When a gallium-for-zinc substitution (GaZn) (site 3 of 3) in ordered ZnS0.4Se0.6 (space group Cm) (1 out of 15) is calculated with LDA (remark: doubtful: the moment doesn't fit the electron count, so bands are partly filled on this k-mesh), the net spin magnetic moment per cell is 0.555 μB and the highest spin moment of any atom is 0.194 μB.
We ran r²SCAN on the neutral indium vacancy (VIn) (site 2 of 3) in In3Ga2Al2Sb7 (space group Cm) (periodic cell with 42 atoms) (remark: doubtful: the moment doesn't fit the electron count, so bands are partly filled on this k-mesh) and found that its net spin magnetic moment per cell is 0.773 μB and its highest spin moment of any atom is 0.164 μB.